Simulation summary

[r2SCAN+rVV10] NaLi2Co4Ga5 (No. 129): largest atomic moment = 0.87 μB, magnetisation = 0.00 T, size of the spin polarisation at Fermi level = 0.00 %
[HSE06] NaBaSnTaO6 (No. 216): theoretical band gap = 5.50 eV
[r2SCAN+rVV10] Na3CuSc2In2S8 (No. 10): volume = 19.8 Å³ per atom
[r²SCAN] TiCdAl2As4 (No. 82), (211) surface (remark: perhaps lowered by a distortion): surface energy = 0.83 J/m²
[r2SCAN+rVV10] ZnBe3Se4 (No. 31): hole mass in the lightest direction = 0.48 mₑ, hole mass in the heaviest direction = 1.27 mₑ, distance from the holes' edge to the other spin's = 0.00 eV, holes' distance to the next band at their edge = 0.05 eV
[r2SCAN+rVV10] Mg5Sn2Se3I8 (No. 164): volume = 31.1 Å³ per atom
[HSE06] Cu2CdSiS4 (No. 121): theoretical least direct gap = 2.37 eV, theoretical band gap with spin-orbit coupling = 2.35 eV [measured: Cu2CdSiS4 (orthorhombic, Pmn21): band gap = 2.45 eV; Cu2CdSiS4 (wurtz-stannite, Pmn21): band gap = 2.45 eV (300 K, indirect)]
[r²SCAN] Nd8As7AtO32 (No. 1): density = 6.16 g/cm³
[r²SCAN] NaTh2(AsO4)3 (No. 9): volume = 14.4 Å³ per atom
[r²SCAN] Ti2CBi2 (No. 166): volume = 20.6 Å³ per atom
[r²SCAN] CsTa13Nb8Si14N42 (No. 174): volume = 12.6 Å³ per atom
[r²SCAN] Y7Ga16Sb (No. 38), (100) surface: surface energy = 1.14 J/m²
[r²SCAN] RbTi10Nb5Tl2PbSn4 (C2/m): net moment = 0.00 μB per atom
[r²SCAN] Ca6Ge8SbO24 (No. 5): net moment = 0.00 μB per atom
[r²SCAN] bismuth tetroxide (No. 33): electron self-trapping energy = 0.09 eV, depth of the self-trapped electron's level = 0.66 eV
[r²SCAN] copper indium telluride (No. 122): bulk modulus = 49 GPa [measured: bulk modulus = 45.4 GPa (chalcopyrite)]